Simulation summary

At the r2SCAN+rVV10//rev-vdW-DF2 level, the reaction HCOOH* → HCO* + OH* on Ru(0001) precovered with 1.3 (EtCp) per nm² (simulation cell of 1.59 nm² in the surface plane) (remark: not checked against measurements; an adsorbed state may be short-lived) shows a reaction energy (each species adsorbed separately) of -0.80 eV. At the r2SCAN+rVV10//rev-vdW-DF2 level, RuCl(CO)2* → Ru(CO)2* + Cl* on Ru/Si-terminated RuSi(110) with the CsCl structure (remark: this method puts whole depositions too far uphill) shows a reaction energy (each species adsorbed separately) of 0.35 eV. At the HSE06-D3(BJ)//r2SCAN+rVV10 level, the reaction MoO2Br2 → MoO2Br2* (in which the surface's Si-N bond parts) on a-Si3N4 with 4.3 NH2/nm² and 4.3 NH/nm² (lateral cell area: 1.16 nm²) (remark: not checked against measurements; its edge-sharing tetrahedra may be unusually reactive; one patch of a glass that a learned potential made; the slab has a lower form) shows a reaction energy (from the separated reactants to the adsorbed products, with the surface annealed) of -1.63 eV. At the optB88-vdW//rev-vdW-DF2 level, the reaction Ta((CH3)3CN)(CH3NCH2)(N(CH3)2)2* → Ta((CH3)3CN)(N(CH3)2)2* + CH3NCH2* on Si-terminated TaSi2(10-12) (remark: this method puts whole depositions too far uphill) shows a reaction energy (each species adsorbed separately) of -1.08 eV. At the rev-vdW-DF2 level, the surface dissociation step CHCNCH* + * → CHCNC* + H* on Al/Ir-terminated IrAl(110) (remark: not checked against measurements) shows a reaction energy (each species adsorbed separately) of 0.09 eV. According to HSE06-D3(BJ)//r2SCAN+rVV10 with a CCSD(T) cluster correction, the reaction Cl* + H* → HCl(g) (recombinative desorption) at two neighbouring rebonded atoms at a step's foot (Ge-Cl and Ge-H) on otherwise Cl-saturated Si(001)(2×1) containing rebonded SB steps (4.73 nm² slab cell) (remark: not checked against measurements; a state with two lone dangling bonds may have a lower, spin-polarized form) has a reaction energy (to the adsorbed products, before desorption) of 1.91 eV. According to HSE06-D3(BJ)//r2SCAN+rVV10, the reaction MoOF4 → MoOF3* + F* (opening one of the surface's Si-O bonds) on a-SiO2 with a surface OH coverage of 4.1 per nm² (lateral cell area: 1.45 nm²) (remark: not checked against measurements; one patch of a glass that a learned potential made; the slab has a lower form) has a reaction energy (from the separated reactants to the adsorbed products) of -1.36 eV. At the optB88-vdW//r2SCAN+rVV10 level, the reaction MoO2Br2 → MoO2Br* + Br* on a-Al2O3 with a surface OH coverage of 7.2 per nm² (lateral cell area: 1.11 nm²) (remark: not checked against measurements; one patch of a glass that a learned potential made; other bonds change too; the slab has a lower form) shows a reaction energy (from the separated reactants to the adsorbed products, with the surface annealed) of -1.39 eV. At the r2SCAN+rVV10 level, the reaction C=C + HF → C(F)-CH of one molecule with one C=C bond in amorphous hydrogenated carbon (a-C:H) containing 36 at.% hydrogen (C96H54 model) (at one 1.37 Å bond picked for a low product, with the attacked C bonded to 1 H and 2 C, and the double bond's other C to 3 C at angles of 108° and 127° to the bond) (remark: this method missed its lab check on reaction energies; the glass is a bond-switching model) shows a reaction energy (from the free gas and the empty glass, negative if favourable) of -1.34 eV. According to RPBE//rev-vdW-DF2, the reaction SiHCl3* → SiCl3* + H* on Mo(111) (remark: not checked against measurements) has a reaction energy (each species adsorbed separately) of -2.29 eV. According to ωB97M-V//r2SCAN+rVV10, the reaction MoF6 → MoF5* + F* on W native oxide, modeled as a-WO3 with 4.1 OH/nm² (lateral cell area: 1.46 nm²) (remark: not checked against measurements; one patch of a glass that a learned potential made) has a reaction energy (from the separated reactants to the adsorbed products) of -1.03 eV. According to rev-vdW-DF2, the reaction AlH(CH3)2F* → AlH(CH3)2* + F* on Al-terminated γ-TiAl(110) (remark: this method puts whole depositions too far uphill) has a reaction energy (each species adsorbed separately) of 0.27 eV. According to rev-vdW-DF2//r2SCAN+rVV10, the reaction RuO3(OH)* + H2 → RuHO3* + H2O on Cu2O(100) with 5.6 bridging OH per nm² (a model of copper's native oxide), carrying the product of O-H* + RuO4 → O-RuO3(OH)* (lateral cell area: 1.43 nm²) (remark: not checked against measurements; its electronic state is in doubt; the precursor's own reaction is doubtful) has a reaction energy (from the separated reactants to the adsorbed products) of -0.46 eV and a desorption energy of the gaseous product of 0.49 eV. At the rev-vdW-DF2 level, I atom transfer from adsorbed SiH2I to the Si-terminated Mo3Si(110) surface, leaving SiH2* (remark: not checked against measurements) shows a reaction energy (each species adsorbed separately) of -0.42 eV. According to RPBE//rev-vdW-DF2, I atom transfer from adsorbed SiClI3 to the Si-terminated CoSi2(111) surface, leaving SiClI2* (remark: not checked against measurements) has a reaction energy (each species adsorbed separately) of -1.01 eV. According to optB88-vdW//rev-vdW-DF2, the reaction MoH2Cp2* → MoHCp2* + H* on Si-terminated hexagonal MoSi2(10-11) (remark: this method puts whole depositions too far uphill; the surface itself rearranges) has a reaction energy (each species adsorbed separately) of -0.89 eV. At the r2SCAN+rVV10//rev-vdW-DF2 level, the surface reaction Co(TMEDA)Cl2(ads) + AlH3(ads) → Co(TMEDA)Cl(ads) + AlH3Cl(ads) on CoAl(110) with Al/Co termination (tmeda: tetramethylethylenediamine) (remark: this method puts whole depositions too far uphill; the energy of spin polarization is rev-vdW-DF2's; the slab's lower magnetic state isn't used) shows a reaction energy (each species adsorbed separately) of -0.82 eV. According to rev-vdW-DF2, CH2CHCH2O(ads) → CH2CHCH2(ads) + O(ads) on the Cu(111) surface (remark: not checked against measurements) has a reaction energy (each species adsorbed separately) of 0.22 eV. According to optB88-vdW//rev-vdW-DF2, the reaction cyclo[C(CH2CH3)CH2CH2CHCH]* → EtCpH* + H* on Ni/Si-terminated NiSi(010) (axes b < a < c) (EtCpH: 1-ethylcyclopentadiene) (remark: not checked against measurements) has a reaction energy (each species adsorbed separately) of -0.46 eV. According to r2SCAN+rVV10, the reaction Si-O + H2O → Si-OH + H-O of one molecule with one Si-O bond in amorphous SiOₓ with x = 1.5 (modelled as Si44O66) (lowest found in a search over such bonds) (remark: this method missed its lab check on reaction energies; the glass is a bond-switching model) has a reaction energy (from the free gas and the empty glass, negative if favourable) of -0.45 eV. At the r2SCAN+rVV10//rev-vdW-DF2 level, the reaction SiH3N(CH3)2* → SiH2N(CH3)2* + H* on Si-terminated NiSi2(111) (remark: not checked against measurements) shows a reaction energy (each species adsorbed separately) of -0.59 eV. According to optB88-vdW//rev-vdW-DF2, the elementary step *SiH3OC(CH3)(CHC(CH3)(O)) → *SiH2OC(CH3)(CHC(CH3)(O)) + *H on the Si termination of PtSi(011) (cell axes b < a < c) (remark: not checked against measurements; a lower, chelated state may have been missed) has a reaction energy (each species adsorbed separately) of -0.81 eV. At the rev-vdW-DF2 level, CH2NH* decomposition to CHNH* + H* on the Si termination of C49-TiSi2(021) in the a < c < b cell setting (remark: not checked against measurements; the surface itself rearranges) shows a reaction energy (each species adsorbed separately) of 0.11 eV. At the HSE06-D3(BJ)//r2SCAN+rVV10 level, the reaction 2 As (top layer) → As2(g) + a dimer vacancy (desorption of a group V dimer) at the two atoms of one dimer (bare As and bare As) on clean In0.5Ga0.5As(001)-β2(2×4) (the dimer is a top one, 2.75 nm² cell) (remark: not checked against measurements; for the first to leave a perfect terrace; one random arrangement of the alloy) shows a reaction energy (to the separated products) of 3.68 eV. According to optB88-vdW//r2SCAN+rVV10, the reaction OH* + BuSH → SBu* + H2O (BuSH = butanethiol) on amorphous Si2N2O with 1.7 NH2, 3.4 OH and 3.4 NH per nm² (1.18 nm² cell) (remark: not checked against measurements; its edge-sharing tetrahedra may be unusually reactive; one patch of a glass that a learned potential made; the slab has a lower form) has a reaction energy (from the separated reactants to the adsorbed products) of -0.45 eV, a reaction energy (from the separated reactants to the separated products) of 0.19 eV and a desorption energy of the gaseous product of 0.64 eV. According to r2SCAN+rVV10//rev-vdW-DF2, the reaction C2* → 2 C* on Si-terminated ZrSi2(021) (axes c < a < b) (remark: not checked against measurements) has a reaction energy (each species adsorbed separately) of -0.58 eV. According to ωB97M-V//r2SCAN+rVV10, the reaction O-H* + Hf(MeCp)2Me(OMe) → O-Hf(MeCp)2(OMe)* + CH4 (Hf(MeCp)2Me(OMe) = methoxo(methyl)bis(methylcyclopentadienyl)hafnium) at a full inhibitor layer of aniline (bound by aniline + OH* → C6H6N* + H2O; 4.2 per nm²), less one molecule per cell, on amorphous HfO2 with 6.7 OH per nm² (1.19 nm² cell) (remark: not checked against measurements; a surface atom is drawn up, over an unknown barrier; one patch of a glass that a learned potential made) has a reaction energy (from the separated reactants to the adsorbed products) of -0.75 eV and a reaction energy (from the separated reactants to the separated products) of -0.66 eV. According to rev-vdW-DF2//r2SCAN+rVV10, the etch step *NbO + *Cl → NbOCl(g) (the Nb is an adatom, and takes Cl from the terrace) on Nb(110) with 3.3×10¹⁴ Cl/cm² on its terrace (lateral cell area of 1.23 nm²) (remark: not checked against measurements; its electronic state is in doubt) has a reaction energy (to the adsorbed products, before desorption) of 0.25 eV and a reaction energy (to the adsorbed product in its lowest form found) of -0.15 eV. At the r2SCAN+rVV10//rev-vdW-DF2 level, the reaction Ir(acac)(CO)* → Ir(acac)* + CO* on Ir(211) (acac: acetylacetonate) (remark: this method puts whole depositions too far uphill) shows a reaction energy (each species adsorbed separately) of -0.43 eV. At the rev-vdW-DF2 level, the surface reaction SiHN(C(CH3)(NCH3))(CH3)(ads) → SiN(C(CH3)(NCH3))(CH3)(ads) + H(ads) on CoSi(100) (Co/Si termination) (remark: not checked against measurements) shows a reaction energy (each species adsorbed separately) of 0.22 eV. According to RPBE//rev-vdW-DF2, the elementary step CH2NH2* → CH2* + NH2* on HfN(100) with mixed Hf/N termination (remark: not checked against measurements; the program warned about an electronic state) has a reaction energy (each species adsorbed separately) of -0.17 eV. At the rev-vdW-DF2 level, the reaction Nb(N(CH3)2)2* → Nb(N(CH3)2)* + N(CH3)2* on Si-terminated NbSi2(10-12) (remark: this method puts whole depositions too far uphill) shows a reaction energy (each species adsorbed separately) of -0.22 eV.